DFT results

transfer of one hydrogen atom from N$_2$H$_4$* to the surface, leaving NH$_2$NH*, on Ir(111) initially covered with 1.9 EtCp groups/nm², 1.61 nm² cell by harmonic transition-state theory on RPBE//rev-vdW-DF2 (remark: any barrier to entering the layer is left out) => base-10 logarithm of the reaction probability per incident gas molecule at 300 °C, if not blocked by the layer -8.1
the reaction Rh(MeCp)(chd)* → Rh(cyclo[C(CH2)CHCHCHCH])(chd)* + H* on Rh(111) precovered with 7.6 O per nm², 1.57 nm² cell, chd: 1,3-cyclohexadiene by harmonic transition-state theory on optB88-vdW//rev-vdW-DF2 (remark: the same calculation in rev-vdW-DF2 missed its lab check on clean surfaces' barriers; the layer has a lower arrangement that the search missed; the barrier may be too high, as the path starts above the reactants' lowest state; the layer rearranges into a higher form than its reference, and a lower one may exist; the search may have missed a lower arrangement of the layer; any barrier to entering the layer is left out; may be too fast, as any rise to the separated fragments isn't counted) => base-10 logarithm of the reaction probability per incident gas molecule at 300 °C, if not blocked by the layer -2.1
the reaction CH3CH(CH3)OH* → CH3CH(CH3)O* + H* on Ru(0001) precovered with 2.9 PF3 per nm², 1.02 nm² cell by harmonic transition-state theory on r2SCAN+rVV10//rev-vdW-DF2 (remark: the same calculation in rev-vdW-DF2 missed its lab check on clean surfaces' barriers; any barrier to entering the layer is left out; may be too fast, as any rise to the separated fragments isn't counted) => base-10 logarithm of the reaction probability per incident gas molecule at 300 °C, if not blocked by the layer 0.0
H abstraction from adsorbed AlH2Cp, giving adsorbed AlHCp and adsorbed H, on Al/Ru-terminated RuAl(110) by harmonic transition-state theory on RPBE//rev-vdW-DF2 => log10 of the reactive sticking probability at 300 °C 0.0
HI* → H* + I* on CH$_2$CHCH$_2$-precovered Mo(110) (2.7 CH$_2$CHCH$_2$/nm²), 1.12 nm² cell by harmonic transition-state theory on RPBE//rev-vdW-DF2 (remark: any barrier to entering the layer is left out) => base-10 logarithm of the reaction probability per incident gas molecule at 300 °C, if not blocked by the layer -4.3
RhF$_6$(ads) → RhF$_5$(ads) + F(ads) on Si-terminated RhSi(011), MnP structure with axes b < a < c, at an Rh precoverage of 20.2 nm⁻², 1.58 nm² cell by harmonic transition-state theory on rev-vdW-DF2 (remark: this method missed its lab check on clean surfaces' barriers; may be too fast, as any rise to the separated fragments isn't counted) => log10 of the reactive sticking probability at 300 °C 0.0
elementary step SiH$_3$N(CH$_3$)$_2$* → SiH$_2$N(CH$_3$)$_2$* + H* on the Si termination of TaSi$_2$(10$\bar{1}$2) at 15.7 nm⁻² F precoverage, 1.53 nm² cell by harmonic transition-state theory on r2SCAN+rVV10//rev-vdW-DF2 (remark: the same calculation in rev-vdW-DF2 missed its lab check on clean surfaces' barriers; the layer has a lower arrangement that the search missed; the barrier may be too high, as the path starts above the reactants' lowest state; the surface itself rearranges; counts from the reactant's rearranged layer; the top may be too high, as its layer is in a higher form than the reactant's; the search may have missed a lower arrangement of the layer; may include a further rebuilding of the surface; any barrier to entering the layer is left out; may be too fast, as any rise to the separated fragments isn't counted) => base-10 logarithm of the reaction probability per incident gas molecule at 300 °C, if not blocked by the layer -5.8
Si$_3$H$_8$* → SiH$_3$SiHSiH$_3$* + H* on the Si-terminated Mo$_3$Si(110) surface with 3.7 PF$_3$/nm² preadsorbed, 1.35 nm² cell by harmonic transition-state theory on RPBE//rev-vdW-DF2 (remark: the barrier may be too high, as the path starts above the reactants' lowest state; the layer rearranges into a higher form than its reference, and a lower one may exist) => base-10 logarithm of the reaction probability per incident gas molecule at 300 °C, if not blocked by the layer -19.4
the reaction SiH2Cl2* → SiH2Cl* + Cl* on Si-terminated tetragonal WSi2(112) precovered with 18.5 W per nm², 1.24 nm² cell by harmonic transition-state theory on RPBE//rev-vdW-DF2 (remark: the layer is metastable; only an estimate, as no saddle converged; further bonds break past the saddle) => log10 of the reactive sticking probability at 300 °C 0.0
the reaction Si3H8* → SiH3SiH2* + SiH3* on Si-terminated C54-TiSi2(111) precovered with 15.4 F per nm², 1.36 nm² cell by harmonic transition-state theory on RPBE//rev-vdW-DF2 (remark: the layer has a lower arrangement that the search missed; the surface itself rearranges; counts from the reactant's rearranged layer; the top may be too high, as its layer is in a higher form than the reactant's; may include a further rebuilding of the surface; only an estimate, as no saddle converged) => base-10 logarithm of the reaction probability per incident gas molecule at 300 °C, if not blocked by the layer -42.2
reaction Ti(N(CH3)2)2Cl2* → Ti(N(CH3)2)2Cl* + Cl* on Al-terminated Al3Ti(110) precovered with 17.1 H per nm², 1.4 nm² cell by harmonic transition-state theory on r2SCAN+rVV10//rev-vdW-DF2 (remark: the same calculation in rev-vdW-DF2 missed its lab check on clean surfaces' barriers; the barrier may be far too high, as the path may not begin at the reactant's lowest pose; the layer rearranges into a higher form than its reference, and a lower one may exist; the search may have missed a lower arrangement of the layer; any barrier to entering the layer is left out; may be too fast, as any rise to the separated fragments isn't counted) => base-10 logarithm of the reaction probability per incident gas molecule at 300 °C, if not blocked by the layer -0.1
reaction NiCp2* → Ni(cyclo[CCHCHCHCH])(Cp)* + H* on Ni/Si-terminated NiSi(111) precovered with 5.2 Cl per nm², 1.54 nm² cell by harmonic transition-state theory on rev-vdW-DF2 (remark: this method missed its lab check on clean surfaces' barriers; the layer rearranges into a higher form than its reference, and a lower one may exist; the search may have missed a lower arrangement of the layer; any barrier to entering the layer is left out; may be too fast, as any rise to the separated fragments isn't counted) => base-10 logarithm of the reaction probability per incident gas molecule at 300 °C, if not blocked by the layer -3.8
decomposition of surface-bound SiH$_3$Cl to surface-bound SiH$_2$Cl and H on Si-terminated IrSi(011) (b < a < c) bearing an F precoverage of 10.2 per nm², 1.57 nm² cell by harmonic transition-state theory on r2SCAN+rVV10//rev-vdW-DF2 (remark: the same calculation in rev-vdW-DF2 missed its lab check on clean surfaces' barriers; the layer has a lower arrangement that the search missed; the saddle has no imaginary mode on a rigid slab; the surface itself rearranges; counts from the reactant's rearranged layer; the top may be too high, as its layer is in a higher form than the reactant's; the search may have missed a lower arrangement of the layer; may include a further rebuilding of the surface; any barrier to entering the layer is left out; DFT didn't follow the whole path; may be too fast, as any rise to the separated fragments isn't counted) => base-10 logarithm of the reaction probability per incident gas molecule at 300 °C, if not blocked by the layer -0.3
Si$_2$Cl$_6$* → SiCl$_2$SiCl$_3$* + Cl* on the Ni-terminated (100) surface of δ-Ni$_2$Si (b < a < c setting) with 3.8 CO/nm² preadsorbed, 1.05 nm² cell by harmonic transition-state theory on r2SCAN+rVV10//rev-vdW-DF2 (remark: the same calculation in rev-vdW-DF2 missed its lab check on clean surfaces' barriers; the layer rearranges into a higher form than its reference, and a lower one may exist; any barrier to entering the layer is left out; DFT didn't follow the whole path; may be too fast, as any rise to the separated fragments isn't counted) => base-10 logarithm of the reaction probability per incident gas molecule at 300 °C, if not blocked by the layer -3.4
reaction Co(Me-amd)2* → Co(CH3NC(CH3)NCH2)(Me-amd)* + H* on Co/Si-terminated CoSi(100) precovered with 3.8 I per nm², 1.56 nm² cell, Me-amd: N,N'-dimethylacetamidinate by harmonic transition-state theory on r2SCAN+rVV10//rev-vdW-DF2 (remark: the same calculation in rev-vdW-DF2 missed its lab check on clean surfaces' barriers; the barrier may be far too high, as the path may not begin at the reactant's lowest pose; the search may have missed a lower arrangement of the layer; any barrier to entering the layer is left out; the slab's lower magnetic state isn't used; may be too fast, as any rise to the separated fragments isn't counted; may be bound too weakly, as this method favours another spin) => base-10 logarithm of the reaction probability per incident gas molecule at 300 °C, if not blocked by the layer 0.0
reaction Cu(hfac)2* → Cu(hfac)* + hfac* on Al/Cu-terminated θ-CuAl2(101), hfac: hexafluoroacetylacetonate by harmonic transition-state theory on rev-vdW-DF2 (remark: this method missed its lab check on barriers; the program warned about an electronic state; it probably has a faster way to split; no saddle was found on the path; further bonds break past the saddle) => log10 of the reactive sticking probability at 300 °C 0.0